Simulation summary

Q: What does r2SCAN+rVV10 give for Tl2CuMnCl6 [No. 55]?
A: The atomic volume is 23.3 Å^3/atom.